DFT results

Formula & Symmetry & Case & Theory & Remark & Result \\
\hline
Br$_{6}$Li$_{2}$U & P$\bar{3}$1c & - & rVV10 & not the ground state & cell volume per atom 28.5 Å³ per atom \\
C$_{2}$Mo$_{5}$N$_{6}$Ta$_{6}$V & P4mm & middle pair & DFT (r2SCAN) & - & average DOS within approximately ±0.4 eV of the Fermi level 0.429 states/eV per atom; pair association energy (negative favors association) -0.129 eV \\